Hf2VWSi4 (Pmmm, no. 47) / PBE / formation enthalpy -0.20 eV per atom
Y3Sc4InN8 (Pm, no. 6) / RPBE (remark: doubtful: it includes the strain energy of another functional's geometry) / formation enthalpy -1.34 eV per atom
TaWSe4, sheet / r²SCAN (remark: doubtful: it includes the strain energy of another functional's geometry) / formation enthalpy -0.74 eV per atom
CsLiMoSe4 (F-43m, no. 216) / RPBE / formation enthalpy -0.78 eV per atom
RbKFe2F6 (P4/mmm) / PBE+U / formation enthalpy -2.80 eV per atom
SrPbRu2O6 (Imm2, no. 44) / WC (remark: doubtful: it includes the strain energy of another functional's geometry) / formation enthalpy -1.43 eV per atom
InGaAlAs3 (P3m1) / PBEsol / formation enthalpy -0.29 eV per atom
V2NbN3 (P-3m1, no. 164) / PBEsol / formation enthalpy -1.17 eV per atom
ordered In0.5Ga0.5S (P6_3mc, no. 186) / PBE+D3(BJ) / formation enthalpy -0.64 eV per atom
Mg2SbI (R3m, no. 160) / r²SCAN+D3(BJ) / formation enthalpy -0.65 eV per atom
ordered AgNaCl1.5Br0.5 (Pmm2, no. 25) / PBE+D3 (remark: doubtful: it includes the strain energy of another functional's geometry) / formation enthalpy -1.19 eV per atom
Pb3SeTe2 (P-6m2, no. 187) / PBEsol / formation enthalpy -0.37 eV per atom
Na2SiO3 (Cmc2_1, no. 36) / PBEsol / formation enthalpy -2.41 eV per atom; vs experiment: formation enthalpy -1561 kJ/mol
Li3Hf2Ir3B (R3m, no. 160) / PBEsol / formation enthalpy -0.40 eV per atom
AlB5N4P2 (P3m1, no. 156) / MACE-MPA-0 (machine-learned potential) (remark: doubtful: it includes the strain energy of another functional's geometry) / formation enthalpy -0.08 eV per atom
Co3NiGe4 (R3, no. 146) / PBEsol (remark: doubtful: it includes the strain energy of another functional's geometry) / formation enthalpy -0.28 eV per atom